{"compound": "BeZnGe2As4", "space_group": "No. 5", "method": "PBEsol", "formation energy per atom [eV/atom]": -0.1}
{"compound": "Cs4CrS4", "space_group": "No. 121", "method": "r2SCAN", "formation energy per atom [eV/atom]": -1.2}
{"compound": "Ti2PtSi2", "space_group": "No. 127", "method": "WC", "remark": "doubtful: it includes the strain energy of another functional's geometry", "formation energy per atom [eV/atom]": -1.0}
{"compound": "Ru3Ge", "space_group": "P63/mmc", "method": "LDA", "formation energy per atom [eV/atom]": 0.1}
{"compound": "cation-ordered rock salt Li3NbO4", "method": "LAK", "remark": "doubtful: it includes the strain energy of another functional's geometry", "formation energy per atom [eV/atom]": -2.6}
{"compound": "VB", "space_group": "No. 62", "method": "PBEsol", "formation energy per atom [eV/atom]": -0.9, "measured": "VB (Cmcm): formation enthalpy -138.49 kJ/mol (298 K)"}
{"compound": "NaSnF2Br", "space_group": "No. 11", "method": "r2SCAN", "formation energy per atom [eV/atom]": -2.2}
{"compound": "Na2IrO4", "space_group": "C2/m", "method": "MACE-MPA-0 (machine-learned potential)", "formation energy per atom [eV/atom]": -1.3}